PtCa$_{2}$O$_{4}$ (Pbam) was studied in r2SCAN+rVV10, where its effective mass of electrons equals 0.94 m_e.
Y$_{3}$Se$_{2}$SF$_{3}$ (R32) was studied in LDA, where its effective mass of electrons equals 0.27 m_e.
Sb2Te3 (P21/m) was studied in r2SCAN+rVV10 (remark: doubtful: the gap is so narrow that the bands may be inverted), where its effective mass of electrons equals 0.12 m_e.
Within PBEsol, PbLaSOCl (Pm) is found to have an effective mass of electrons of 0.99 m_e.
magnesium gallium selenide (MgGa$_{2}$Se$_{4}$) (Fd$\bar{3}$m) was studied in TASK, where its effective mass of electrons equals 0.36 m_e.
half-Heusler IrHfSb (F$\bar{4}$3m) was studied in r2SCAN, where its effective mass of electrons equals 0.22 m_e.
Mg$_{2}$LiNTe (P4/mmm) was studied in r2SCAN, where its effective mass of electrons equals 0.18 m_e.
Within r2SCAN, Mg$_{6}$NPAs$_{2}$ (Fm$\bar{3}$m) is found to have an effective mass of electrons of 0.10 m_e.
Within r2SCAN, Zn$_{2}$CaO$_{3}$ (Immm) is found to have an effective mass of electrons of 0.31 m_e.
Within HISS, AlGa$_{3}$InSb$_{5}$ (R3m) is found to have an effective mass of electrons of 0.06 m_e.
BiScSr$_{2}$O$_{6}$ (R$\bar{3}$) was studied in N12, where its effective mass of electrons equals 0.65 m_e.
Zn2SnSe4 (P-42m) was studied in AM05 (remark: doubtful: the gap is so narrow that the bands may be inverted), where its effective mass of electrons equals 0.08 m_e.
Within TASK, ScGeNO$_{2}$ (Imma) is found to have an effective mass of electrons of 0.87 m_e.
SrSe3 (P-421m) was studied in TASK, where its effective mass of electrons equals 0.71 m_e.
Al5PAsSb3 (Imm2) was studied in N12, where its effective mass of electrons equals 0.28 m_e.
Within GLLB-SC, Ba3STe2 (P-3m1) is found to have an effective mass of electrons of 0.41 m_e.
Within LAK, TiAu$_{3}$NaS$_{4}$ (P$\bar{4}$3m) is found to have an effective mass of electrons of 0.24 m_e.
Within r2SCAN, Al$_{4}$Pt$_{4}$V$_{3}$Ta (P$\bar{4}$3m) (remark: doubtful: the gap is so narrow that the bands may be inverted) is found to have an effective mass of electrons of 0.19 m_e.
Within LDA, Ga2Te5 (Cmc21) is found to have an effective mass of electrons of 0.29 m_e.
ZnCaSbH (R$\bar{3}$m) was studied in r2SCAN, where its effective mass of electrons equals 0.52 m_e.
Zn3AsCl3 (Pm) was studied in WC, where its effective mass of electrons equals 0.22 m_e.
Nb$_{2}$Cd$_{2}$S$_{7}$ (C2/m) was studied in PBEsol, where its effective mass of electrons equals 0.39 m_e.
In3AlAs3Sb (Pmm2) was studied in HSE06, where its effective mass of electrons equals 0.05 m_e.
Within HSE06, LuRb$_{2}$CsI$_{6}$ (R3) is found to have an effective mass of electrons of 0.34 m_e.
AuBO$_{2}$ (Cc) was studied in mBJ, where its effective mass of electrons equals 1.60 m_e.
SrTe3 (P4/mbm) was studied in WC, where its effective mass of electrons equals 0.15 m_e.
Within PBEsol, KTaP2 (I-42d) is found to have an effective mass of electrons of 0.68 m_e.
Within AK13, ZnNa$_{4}$As$_{2}$ (R$\bar{3}$m) (remark: doubtful) is found to have an effective mass of electrons of 1.04 m_e.
CuKS (Cmcm) was studied in PBEsol, where its effective mass of electrons equals 0.14 m_e.
Within r2SCAN+SOC, Sn$_{2}$MgBeAs$_{4}$ (I$\bar{4}$2m) (remark: doubtful) is found to have an effective mass of electrons of 0.14 m_e.
Cd$_{2}$Ba$_{4}$Sb$_{3}$P (Cm) was studied in HSE06, where its effective mass of electrons equals 0.70 m_e.
GaB4As5 (Cm) was studied in r2SCAN, where its effective mass of electrons equals 0.29 m_e.